Task: estimate the r2SCAN+rVV10 result for Nb3PtO8 (Cm).
Answer: ΔE_f -2.30 eV atom⁻¹

Q: What does PET-MAD-S 1.6 (machine-learned potential) give for Y4Ag3Cd (P4/mmm)?
A: The ΔE_f is -0.35 eV atom⁻¹.

Task: estimate the PBEsol result for ordered RbI1.5Br0.5 (C2/m).
Answer: ΔE_f -1.18 eV atom⁻¹

Q: What does HSE06 give for Be5Fe (F-43m) (spins ferromagnetic) (remark: doubtful: it includes the strain energy of another functional's geometry)?
A: The ΔE_f is 0.02 eV atom⁻¹.

Task: estimate the r2SCAN+D3(BJ) result for Nb3PtS8 (P-3m1).
Answer: ΔE_f -1.05 eV atom⁻¹

Q: What does r2SCAN give for CaLaMn4Ge4 (P4/mmm) (remark: doubtful)?
A: The ΔE_f is -0.54 eV atom⁻¹.

Task: estimate the LDA result for MnGa2Al6 (P-62m) (P-62m order with 67% unlike pairs) (remark: not the ground state; doubtful: it includes the strain energy of another functional's geometry).
Answer: ΔE_f 0.00 eV atom⁻¹

Q: What does SevenNet-l3i5 (machine-learned potential) give for Sc3NiGa2Al3 (P-62m)?
A: The ΔE_f is -0.66 eV atom⁻¹.

Q: What does r2SCAN give for Te2O2SeS (Pm) (remark: doubtful: it includes the strain energy of another functional's geometry)?
A: The ΔE_f is -0.48 eV atom⁻¹.

Q: What does OFR2 give for Y2Pt4MgGa (P-3m1)?
A: The ΔE_f is -1.07 eV atom⁻¹.

Task: estimate the PET-MAD-S 1.6 (machine-learned potential) result for Cd3Hg2ZnTe6 (Cm).
Answer: ΔE_f -0.46 eV atom⁻¹

Q: What does optB88-vdW give for PuRhGa (P-62m) (remark: not the ground state; doubtful: it includes the strain energy of another functional's geometry)?
A: The ΔE_f is -0.74 eV atom⁻¹.

Q: What does MACE-MPA-0 (machine-learned potential) give for Rh4CoNiAl6 (C2/m)?
A: The ΔE_f is -0.93 eV atom⁻¹.

Task: estimate the HSE06 result for W2MoRh (R-3m) (remark: doubtful: it includes the strain energy of another functional's geometry).
Answer: ΔE_f 0.30 eV atom⁻¹

Task: estimate the r2SCAN result for Na2MnSnSe4 (I-4).
Answer: ΔE_f -0.94 eV atom⁻¹

Task: estimate the r2SCAN result for In2SnTe (Pmn2_1).
Answer: ΔE_f -0.21 eV atom⁻¹

Task: estimate the HSE06 result for SrFe2S6 (P-31m) (remark: doubtful: it includes the strain energy of another functional's geometry).
Answer: ΔE_f -0.17 eV atom⁻¹

Q: What does PET-MAD-S 1.6 (machine-learned potential) give for K8NaLi3As4 (Imm2)?
A: The ΔE_f is -0.55 eV atom⁻¹.

Task: estimate the r2SCAN result for TaCoSi (P-42m).
Answer: ΔE_f -0.26 eV atom⁻¹

Task: estimate the rSCAN result for cadmium tin phosphide (CdSnP2) (P-4m2).
Answer: ΔE_f -0.15 eV atom⁻¹
Experimentally, CdSnP2 (I-42d) has a formation enthalpy of -89.8 kJ/mol, or -0.233 eV/atom.

Q: What does LDA give for Pb2AlTaO6 (R-3) (remark: doubtful: it includes the strain energy of another functional's geometry)?
A: The ΔE_f is -2.52 eV atom⁻¹.

Q: What does HSE06 give for Mg2PbS3 (P-3m1) (remark: doubtful: it includes the strain energy of another functional's geometry)?
A: The ΔE_f is -1.17 eV atom⁻¹.

Q: What does r2SCAN give for RhNiCu3Al5 (P4mm)?
A: The ΔE_f is -0.50 eV atom⁻¹.

Q: What does r2SCAN give for Sc4GaN5 (I4/m)?
A: The ΔE_f is -1.77 eV atom⁻¹.